Computed values

Task: estimate the TPSS result for W2IrRu (I4/mmm) (on the lattice of W2IrCo).
Answer: density of electronic states g(E) within roughly 0.2 eV on either side of the Fermi level 0.709 states/eV per atom and avg. Fermi velocity v_F 6.623 10⁵ m/s

Task: estimate the DFT (LDA) result for HfZn3 (Pm-3m, No. 221).
Answer: lowest ω_opt(Γ) (< 0 if imaginary) 110.6 cm^-1